Task: estimate the a collision-limit estimate on PBE0-D3(BJ) result for the gas-phase reaction TaFCl4 → TaFCl3 + Cl (remark: not checked against measurements).
Answer: common logarithm of an upper bound on the high-pressure-limit rate constant in s⁻¹ at 200 °C -23.0, common logarithm of an upper bound on the high-pressure-limit rate constant in s⁻¹ at 300 °C -15.9 and common logarithm of an upper bound on the high-pressure-limit rate constant in s⁻¹ at 400 °C -10.9

Q: What does PBE0-D3(BJ)//ωB97X-D3(BJ) give for the gas-phase ligand exchange SiH3N(CH3)2 + Al(C2H5)3 → SiH3CH2CH3 + Al(N(CH3)2)(C2H5)2 (remark: not checked against measurements)?
A: The heat of reaction ΔH at 298 K is -52.8 kJ/mol.

Task: estimate the HISS result for fluorine substituting for oxygen in amorphous indium gallium zinc oxide (In:Ga:Zn = 2:2:1) (O site originally coordinated by two Ga at 1.83 and 1.87 Å and one In at 2.19 Å) (remark: a learned potential made the glass; not checked against measurements; one site in one model).
Answer: (1+/1-) transition level below the conduction band -0.36 eV

Q: What does RPBE on PBEsol geometries give for interstitial B at the 1/2⟨110⟩ edge dislocation in Cu (space group Fm-3m) (Burgers vector 1/2⟨110⟩, line along ⟨112⟩, glide plane (111), one defect per 8.7 Å of line) (remark: the same calculation in r2SCAN missed its lab check)?
A: The Eb to the dislocation, positive if attractive is 0.46 eV.

Task: estimate the PBE0-D3(BJ)//ωB97X-D3(BJ) result for gaseous IrCl3Br (name: bromotrichloroiridium) (remark: a ground state's spin is unsure).
Answer: electronic spin-state splitting E_doublet − E_quartet 0.18 eV

Task: estimate the DFT (r2SCAN) result for a Si dangling bond (backed by two Si and one O) with added H near the interface of HfO2/nitrided SiO2 on Si(001) (interface 4 (lower Si(001) face in contact with SiO2), 0.4 Å into the Si) (remark: one site in one model; a lower structure may be missing; the same calculation in HSE06 missed its lab check).
Answer: detachment energy of hydrogen as a free atom, with the charge state staying at 0 3.66 eV, E_bind (isolated H atom reference, EF = E_VBM(Si), > 0 if bound) 3.66 eV, dissociation energy to release a free H atom with the Fermi level at midgap of Si (positive if bound) 3.66 eV and energy required to remove H as a free atom with EF at the bottom of the Si conduction band 3.66 eV

Q: What does hybrid DFT (HSE06) give for V_O with added H near the a-Al2O3/a-InGa3Zn2O8 interface (0.4 Å from interface 2 on the amorphous Al2O3 side) (remark: one site in one model; one charge is only metastable; the passivant doesn't stay bonded at the defect; includes a wider rearrangement of the stack; this method missed its lab check)?
A: The Et − Ev (+3/+1), a-InGa3Zn2O8 is 2.89 eV.

Task: estimate the r2SCAN+rVV10 with HSE06 band edges result for a chlorine atom occupying an antimony lattice site (ClSb) in zinc-blende AlSb.
Answer: 0–0 transition energy for hole capture starting from charge state +1 0.89 eV, relaxation energy for hole capture in charge state +1 0.24 eV, avg. phonon energy (h⁺ capture at q = +1) 24 meV, Huang–Rhys factor (lower bound) for hole capture in the +1 charge state 10.2, classical barrier ΔEb for non-radiative hole capture in the +1 charge state 0.43 eV and 300 K emission peak width (FWHM) for capture of a VBM hole by the +1 charge state 0.27 eV